DFT results

When Ni2AuZn [P4/mmm] is calculated with MVS, the magnetization M is 0.17 μB per atom. We ran HSE06 on MnAu2SiSe4 [I-42m] and found that its magnetization M is 0.62 μB per atom. We ran HSE06+D3(BJ) on CuSiO3 [Pmma] (-1.6% biaxial strain in the (001) plane) (remark: not the ground state) and found that its magnetization M is 0.20 μB per atom. When Sc2CoSn [P4/mmm] is calculated with r2SCAN (remark: doubtful: it relaxed to a cell whose proportions differ from the given one's by over 8%), the magnetization M is 0.31 μB per atom.